| Formula | Symmetry | Case | Functional | Remark | Result |
|---|---|---|---|---|---|
| GeC₃O₈ | C2, monoclinic | Ga_C defect (site 2 of 2), site fraction 1/6 | TPSS | - | cell spin magnetic moment 1 Bohr magnetons; maximum site-projected spin moment 0.157 Bohr magnetons |
| ordered GaSe₀.₅S₀.₅ | P-6m2, hexagonal | Fᵢ (q = 0) defect, simulation box of 32 atoms | MS2 | doubtful | cell spin magnetic moment 0.222 Bohr magnetons; maximum site-projected spin moment 0.025 Bohr magnetons |
| ordered CdS₀.₅Se₀.₅ | P3m1, trigonal | As_S defect (site 2 of 2), As doping level: 25% | DFT-LDA | doubtful | cell spin magnetic moment 0.155 Bohr magnetons; maximum site-projected spin moment 0.095 Bohr magnetons |
| Sn₂PtS₄Se₂ | - | Sb_Se defect in a sheet, site fraction 1/6 | RPBE | doubtful | cell spin magnetic moment 1 Bohr magnetons |
| Ru₂CoSn | Fm-3m, cubic | Co_Sn (q = 0) defect, simulation box of 32 atoms | GGA-PBEsol | doubtful | cell spin magnetic moment 20.39 Bohr magnetons |
| Ti₂Pt₂GeSi | P-4m2, tetragonal | As_Ge defect, site fraction 1/4 | GGA-PBE | doubtful | cell spin magnetic moment 0.198 Bohr magnetons; maximum site-projected spin moment 0.028 Bohr magnetons |
| Na₂CaOF₂ | P4/mmm, tetragonal | La_Ca defect, +1% biaxial strain in the (001) plane (indexed on the ordered cell), 1 in 4 | MS2 | doubtful | cell spin magnetic moment 0.344 Bohr magnetons; maximum site-projected spin moment 0.005 Bohr magnetons |
| VOCl | Pmmn, orthorhombic | Vac_Cl (q = 0) defect, (001)-oriented, in-plane biaxial strain of +1.5%, supercell size 24 atoms | r²SCAN+D3(BJ)-ATM | - | cell spin magnetic moment 17 Bohr magnetons; maximum site-projected spin moment 1.753 Bohr magnetons |
| ordered WS₁.₂₅Se₀.₇₅ | P3m1, trigonal | Wᵢ (q = 0) defect, simulation box of 36 atoms | vdW-DF-cx | - | cell spin magnetic moment 0.000 Bohr magnetons; maximum site-projected spin moment 0.000 Bohr magnetons |
| Ba2ZrHfO6 | P4/mmm | neutral Zr-on-Ba antisite, 30-atom cell | revPBE | doubtful: the moment doesn't fit the electron count, so bands are partly filled on this k-mesh | cell spin magnetic moment 1.842 Bohr magnetons; maximum site-projected spin moment 1.018 Bohr magnetons |
| Cu₂Ga₂S₃Se | C2, monoclinic | Pd_Cu defect, Pd doping level: 12.5% | GGA-PBE | doubtful | cell spin magnetic moment 0.229 Bohr magnetons; maximum site-projected spin moment 0.097 Bohr magnetons |
| hexagonal LaCl₃ | - | Se_Cl defect, site fraction 1/18 | GGA-PBE | - | cell spin magnetic moment 0.999 Bohr magnetons; maximum site-projected spin moment 0.475 Bohr magnetons |
| rock-salt CaSe | Fm-3m, cubic | As_Se defect, site fraction 1/16 | LAK | - | cell spin magnetic moment 1 Bohr magnetons; maximum site-projected spin moment 0.300 Bohr magnetons |
| beta-cristobalite SiO₂ | I-42d, tetragonal | Ag_Si defect, site fraction 1/8 | DFT-LDA | - | cell spin magnetic moment 3 Bohr magnetons; maximum site-projected spin moment 0.794 Bohr magnetons |
| WMoSeTe₃ | P3m1, trigonal | V_W (q = 0) defect, simulation box of 24 atoms | rev-vdW-DF2 | doubtful | cell spin magnetic moment 0.412 Bohr magnetons; maximum site-projected spin moment 0.051 Bohr magnetons |
| TaS₂ | - | V_S (q = 0) defect in a sheet, +4% in-plane biaxial strain, 36-atom supercell | GGA-PBE | doubtful: the moment doesn't fit the electron count, so bands are partly filled on this k-mesh | cell spin magnetic moment 1.228 Bohr magnetons; maximum site-projected spin moment 0.093 Bohr magnetons |
| Mg₂H₂O₃ | P-3m1, trigonal | F_O defect (6-fold site), site fraction 1/12 | r²SCAN+D3(BJ) | doubtful | cell spin magnetic moment 0.124 Bohr magnetons; maximum site-projected spin moment 0.003 Bohr magnetons |
| MnSe | R-3m | Fe substituting for Mn, 1 in 14 | GGA-PBEsol | - | cell spin magnetic moment 1 Bohr magnetons; maximum site-projected spin moment 4.272 Bohr magnetons |
| Ge2Si | P3m1 | neutral Si vacancy (site 4 of 4), 48-atom cell | GGA-PBEsol | doubtful | cell spin magnetic moment 0.219 Bohr magnetons; maximum site-projected spin moment 0.030 Bohr magnetons |
| SnO₂ | Cmmm, orthorhombic | V_Sn (q = 0) defect (site 2 of 2), (110)-oriented, in-plane biaxial strain of -2.4%, supercell size 24 atoms | DFT-LDA | - | cell spin magnetic moment 3.926 Bohr magnetons; maximum site-projected spin moment 0.405 Bohr magnetons |
| monoclinic In₂Ge₂O₇ | - | Pb_In defect, site fraction 1/6 | GGA-PBE | - | cell spin magnetic moment 0.926 Bohr magnetons; maximum site-projected spin moment 0.217 Bohr magnetons |
| CsAgO | I4/mmm, tetragonal | Pb_Ag defect, Pb doping level: 8.33% | GGA-PBEsol | - | cell spin magnetic moment 0.999 Bohr magnetons; maximum site-projected spin moment 0.195 Bohr magnetons |
| ordered Ga₀.₅Al₁.₅O₃ | R3, rhombohedral | V_Al (q = 0) defect (site 3 of 3), simulation box of 40 atoms | GGA-PBE | - | cell spin magnetic moment 3 Bohr magnetons; maximum site-projected spin moment 0.455 Bohr magnetons |
| ordered Mg₀.₅Cd₀.₅S | P4/mmm, tetragonal | P_S defect (next to 2 Cd and 4 Mg), site fraction 1/16 | GGA-PBEsol | doubtful | cell spin magnetic moment 0.271 Bohr magnetons; maximum site-projected spin moment 0.042 Bohr magnetons |
| ordered In₀.₅Al₀.₅P | P-4m2, tetragonal | Pᵢ (q = 0) defect, simulation box of 32 atoms | GGA-PBE | doubtful: the moment doesn't fit the electron count, so bands are partly filled on this k-mesh | cell spin magnetic moment 0.536 Bohr magnetons; maximum site-projected spin moment 0.020 Bohr magnetons |
| cubic perovskite RbCdF₃ | - | V_Cd (q = 0) defect, simulation box of 40 atoms | optB88-vdW | doubtful: the moment doesn't fit the electron count, so bands are partly filled on this k-mesh | cell spin magnetic moment 0.613 Bohr magnetons; maximum site-projected spin moment 0.042 Bohr magnetons |
| Cd₆SSe₅ | R3, rhombohedral | V_Cd (q = 0) defect (site 4 of 4), simulation box of 24 atoms | GGA-PBEsol | doubtful: the moment doesn't fit the electron count, so bands are partly filled on this k-mesh | cell spin magnetic moment 1.026 Bohr magnetons; maximum site-projected spin moment 0.125 Bohr magnetons |
| Cd₂MnS₃ | P3m1, trigonal | Cl_S defect (next to 3 Cd and 1 Mn), site fraction 1/12 | r²SCAN | not the ground state; doubtful: the moment doesn't fit the electron count, so bands are partly filled on this k-mesh | cell spin magnetic moment 19.8 Bohr magnetons; maximum site-projected spin moment 4.285 Bohr magnetons |
| α-BeSO₄ | - | Fᵢ (q = 0) defect, simulation box of 30 atoms | GGA-PBE | - | cell spin magnetic moment 1 Bohr magnetons; maximum site-projected spin moment 0.190 Bohr magnetons |
| Ga₄Al₃As₇ | Cm, monoclinic | Pb_Ga defect (site 3 of 4), site fraction 1/12 | GGA-PBEsol | doubtful | cell spin magnetic moment 0.367 Bohr magnetons; maximum site-projected spin moment 0.040 Bohr magnetons |
| α-Si₃N₄ | P31c, trigonal | C_N defect (site 4 of 4), site fraction 1/16 | vdW-DF2 | - | cell spin magnetic moment 1 Bohr magnetons; maximum site-projected spin moment 0.734 Bohr magnetons |
| Cd₂Zn₂S₃Se | P3m1, trigonal | Li_Cd defect (next to 1 S and 3 Se), site fraction 1/8 | BLYP | doubtful: the moment doesn't fit the electron count, so bands are partly filled on this k-mesh | cell spin magnetic moment 0.560 Bohr magnetons; maximum site-projected spin moment 0.077 Bohr magnetons |